First-principles data

| Formula | Space group | Case | measured | Method | Remark | Result |
|---|---|---|---|---|---|---|
| Mg2Pt3O8 | P63mc | - | - | PBEsol | - | hole effective mass mh* harmonically averaged over directions 4.194 m₀; modulus of rigidity (Hill average) 56.16 GPa; Young's modulus E in the Hill approximation 148.4 GPa; stiffness matrix element C11 297.6 GPa; stiffness matrix element C12 140.1 GPa |
| MgZnO₂ | P3m1 | (0001) in-plane biaxial strain of +1.5% | - | LDA | - | hole effective mass mh* harmonically averaged over directions 1.067 m₀; energy relative to the unstrained structure 3.025 meV/atom; half-trace of the in-plane stress tensor (compression negative) 2.810 GPa |
| BaCaTi₂O₆ | P4/mmm | (110) in-plane biaxial strain of +4.5% | - | r2SCAN | doubtful | hole effective mass mh* harmonically averaged over directions 1.248 m₀ |
| MgZnSe₂ | P3m1 | - | - | PBE | - | hole effective mass mh* harmonically averaged over directions 0.367 m₀; modulus of rigidity (Hill average) 19.63 GPa; Young's modulus E in the Hill approximation 52.05 GPa; stiffness matrix element C11 77.51 GPa; stiffness matrix element C12 38.30 GPa |
| zirconium titanate (ZrTiO₄) | Pmn2₁ | (001) in-plane biaxial strain of -1% | - | PBE | - | hole effective mass mh* harmonically averaged over directions 2.259 m₀; energy relative to the unstrained structure 2.260 meV/atom; half-trace of the in-plane stress tensor (compression negative) -2.860 GPa |
| BP | P-6m2 | - | - | LDA | doubtful | hole effective mass mh* harmonically averaged over directions 0.209 m₀ |
| MgCdAl₄O₈ | F4̄3m | - | - | PBE | doubtful | hole effective mass mh* harmonically averaged over directions 1.062 m₀ |
| ZrSSe | - | sheet | - | PBE | - | hole effective mass mh* harmonically averaged over directions 0.211 m₀ |
| In2GaAlO6 | R3 | +2.4% biaxial strain in the (0001) plane, other dimensions held | - | PBEsol | doubtful | hole effective mass mh* harmonically averaged over directions 1.984 m₀; energy relative to the unstrained structure 17.91 meV/atom |
| HfSnS4 | P-3m1 | - | - | rev-vdW-DF2 | - | hole effective mass mh* harmonically averaged over directions 0.792 m₀ |
| GeSiO4 | F-43m | on the lattice of SnSiO4 | - | PBE | doubtful | hole effective mass mh* harmonically averaged over directions 1.899 m₀ |
| MgSn2ZnO4 | P4/nmm | at 1 GPa | - | LDA | - | hole effective mass mh* harmonically averaged over directions 0.668 m₀ |
| WZ gallium(III) arsenide | - | - | GaAs (F-43m): hole mass 0.5 m_e (298 K) | PBE | - | hole effective mass mh* harmonically averaged over directions 0.085 m₀ |
| Ge₃Si₃N₈ | Pm | (100) in-plane biaxial strain of -0.5% | - | LDA | - | hole effective mass mh* harmonically averaged over directions 1.290 m₀ |
| cristobalite-like germanium diselenide | I4̄2d | uniaxial strain ε = -2.4% along [100] | - | PBEsol | - | hole effective mass mh* harmonically averaged over directions 0.357 m₀; energy relative to the unstrained structure 0.799 meV/atom; longitudinal stress in uniaxial tension (+) or compression (−) -0.339 GPa |
| SnSiO₄ | I4̄ | - | - | PBEsol | doubtful | hole effective mass mh* harmonically averaged over directions 4.403 m₀ |
| Hf₂SSe₃ | P3m1 | uniaxial ε_[112̄0] = +2.4%, ε⊥ = 0 | - | PBE+D3(BJ) | - | hole effective mass mh* harmonically averaged over directions 0.254 m₀; energy relative to the unstrained structure 5.001 meV/atom; longitudinal stress in uniaxial tension (+) or compression (−) 2.850 GPa |
| BaSrHf₂O₆ | Pmm2 | (100) in-plane biaxial strain of +1% | - | PBE | doubtful | hole effective mass mh* harmonically averaged over directions 1.295 m₀ |
| Ba2ZrTiO6 | P4/mmm | +2% biaxial strain in the (001) plane, other dimensions held | - | PW91 | doubtful | hole effective mass mh* harmonically averaged over directions 1.315 m₀ |
| BaSrZr2O6 | Pmm2 | - | - | LAK | doubtful | hole effective mass mh* harmonically averaged over directions 1.620 m₀ |
| Si₂CO₆ | C222 | - | - | r2SCAN | doubtful | hole effective mass mh* harmonically averaged over directions 2.460 m₀ |
| YSc₃InN₅ | Cmcm | - | - | revPBE | - | hole effective mass mh* harmonically averaged over directions 0.429 m₀ |
| MgZnSn₂O₆ | R3 | ε_biax = +1.5% in the (0001) plane, all other strains zero | - | PBEsol | doubtful | hole effective mass mh* harmonically averaged over directions 1.978 m₀ |
| InGaO3 | I4/mcm | at 7.5 GPa | - | PBEsol | - | hole effective mass mh* harmonically averaged over directions 0.892 m₀ |